Computed values

one CO molecule on free-standing 1L h-BN with a double-ring V10 pore, its 8 pore-edge atoms each carrying one H, defect relaxes to a structure with nonequivalent sides, one referred to as upper, at the TS for threading through | r²SCAN+rVV10 | mean outward in-plane relaxation of the nearest atoms around the opening, away from the guest 0.10 Å